* ZrRh3Au2 in R3m: r²SCAN density 13.33 g/cm³, energy above competing phases 193 meV/atom, cohesive energy 5.11 eV/atom, states at Fermi level 0.84 per eV per atom